Computed values

crystal, system, theory, remark, "standard deviation over sites of the vertical charge transition level above the VBM, charge 0 to +1 [eV]"
amorphous Ta2O5, I on O's site, hybrid DFT (HSE06), this method missed its lab check; a learned potential made the glass, 0.12